formula	space group	system	functional	remark	result	lab value
HfSnS2Se2	P2/m, no. 10	freestanding sheet, number of layers: 1	PBE+D3(BJ)	doubtful	work function 6.09 eV	-
disilicon dinitride oxide	Cmc21, no. 36	(010) surface plane, 5.5 Å slab	RPBE	doubtful: it includes the strain energy of another functional's geometry	surface energy 1.85 J/m2	-
Ga3AlAs4	Cm, no. 8	cadmium replacing aluminum (CdAl) (site 1 of 2), 1 out of 4	PET-OMAD-S (machine-learned potential)	-	substitution energy 1.16 eV	-
Mo2SSe2Te	P-3m1, no. 164	antimony replacing selenium (SbSe) (site 1 of 2), 1 out of 12	DFT-LDA	doubtful	net spin moment of the cell 0.000 μB; largest spin moment on one atom 0.000 μB	-
GaAlTeO6	P-421m, no. 113	(100) surface plane, 9.1 Å slab	HSE06@PBE	-	ionization potential 9.12 eV	-
ferroelectric LiTaO3	R3c	(11-20) surface, 10.3 Å film	r2SCAN meta-GGA	-	electron affinity 3.10 eV	-
2H-MoTe2	P63/mmc	sheet, 2 layers	DFT-LDA	doubtful	hole mass (harmonic mean over directions) 3.398 m_e	-
inverse Heusler Mn2CoSi	F-43m, no. 216	neutral cobalt vacancy (VCo), 32-atom supercell	LAK	-	density of states within about 0.4 eV of the Fermi level 0.734 states/eV per atom; net spin moment of the cell 62.99 μB; largest spin moment on one atom 3.489 μB	-
MnSbS2Br	C2/m, no. 12	(010) surface plane, 3.8 Å slab	DFT (PBE)	-	magnetic moment 1.00 μB/atom	-
Ga5P2As3	R3m, no. 160	(11-20) surface plane, 6.0 Å slab	r2SCAN meta-GGA	-	ionization potential 5.40 eV	-
silver hydrogen difluoride	R-3m, no. 166	(10-10) surface plane, 6.7 Å slab	PBE+D4	-	electron affinity 5.45 eV	-
In3Ga3Se4Te2	Cm, no. 8	-	PBE+D3(BJ)	-	mean spacing of the layers 8.245 Å	-
GeSi3	R3m	-	DFT (PBEsol)	-	calculated widest gap near the Fermi level 0.418 eV; calculated gap between filled and empty levels 0.418 eV	-
indium monoantimonide	-	(100)-cut slab, ca. 12 Å thick, outermost antimony exchanged for arsenic	r2SCAN meta-GGA	-	density of states within about 0.2 eV of the Fermi level 0.394 states/eV per atom	-
GaAlN2	P3m1, no. 156	(11-20) surface plane, 6.3 Å slab	DFT-LDA	-	electron affinity 4.01 eV	-
hcp Ge	P63/mmc	(0001) surface, 5.0 Å film	PET-OMat-S (machine-learned potential)	-	surface energy 0.27 J/m2	Ge (Fd-3m): surface energy = 1.06 J/m² ({111} implied)
α-gallium sesquioxide	-	(0001) surface plane, 6.8 Å slab	DFT (PBE)	-	ionization potential 7.07 eV	-
FeB-type manganese monoboride	-	(001) surface plane, 4.1 Å slab	DFT (PBEsol)	doubtful	calculated band gap 0.00 eV	bulk MnB (Pnma): band gap = 0 eV (a metal, no gap)
Mg3ZnO4	Pm-3m	-	PBE+U	doubtful: it includes the strain energy of another functional's geometry	energy of mixing from ZnO and MgO in the Fm-3m structure -3.288 meV/atom	-
HfTiN	Pmn21, no. 31	(100) surface plane, 7.9 Å slab	PBE+rVV10L	-	work function 3.34 eV	-
W2TiMoSi8	P-1, no. 2	-	MACE-MPA-0 (machine-learned potential)	-	volume 13.5 Å³/atom	-
SnPbSi2	P3m1, no. 156	-	DFT-LDA	-	volume 27.3 Å³/atom	-
CdZnW2O8	P2, no. 3	-	MACE-MPA-0 (machine-learned potential)	-	shear modulus (Hill average) 39.53 GPa; Young's modulus (Hill average) 106.6 GPa	-
In3P2Sb	P3m1	(11-20) surface, 6.5 Å film	DFT (PBEsol)	-	calculated band gap 0.42 eV	-
FeCo4	Immm, no. 71	(001) surface plane, 12.6 Å slab	DFT (PBE)	-	magnetic moment 1.87 μB/atom	-
Hf2CSn MAX phase	-	neutral interstitial nitrogen (N_i), 32-atom supercell	DFT (PBE)	-	density of states within about 0.4 eV of the Fermi level 0.318 states/eV per atom	-
Ti2NbAl3	P-3m1, no. 164	(10-10) surface plane, 3.9 Å slab	DFT (PBEsol)	-	density of states within about 0.2 eV of the Fermi level 1.068 states/eV per atom	-
PtPd2	I4/mmm, no. 139	(001) surface plane, 17.8 Å slab	DFT (PBE)	-	surface energy 1.55 J/m2	-
AuCd	P-6m2	-	DFT (PBEsol)	-	formation energy -0.14 eV/atom	AuCd (phase not stated): formation enthalpy = -9.28 kcal/mol (298.15 K)
MgInAlO4	R3m, no. 160	(11-20) surface plane, 8.2 Å slab	DFT (PBEsol)	-	mean distance to the nearest neighbour 1.914 Å; distance between the film's outermost nuclei 6.856 Å; shortest distance between two atoms 1.775 Å	-
Sc3Al2N5	R-3m, no. 166	cadmium replacing aluminum (CdAl), 1 out of 8	DFT (PBE)	-	lattice constant a 3.110 Å; lattice constant c 37.89 Å; mean distance from the doped site to its 6 nearest neighbours 2.284 Å; change in volume per atom 2.597 %	-
Y2ScGaN4	R3m, no. 160	(11-20) surface plane, 8.2 Å slab	DFT (PBEsol)	-	electron affinity 2.54 eV	-